HSE gives columbite MgNb₂O₆ a lattice thermal conductivity along the most conductive direction at 300 K from the Boltzmann transport equation with HSE06 of 7.68 W/m·K.